First-principles data

monoclinic As4Te3 (space group #12); r2SCAN+D3(BJ); electronic density of states near the Fermi level (within about 0.4 eV): 0.189 states/eV per atom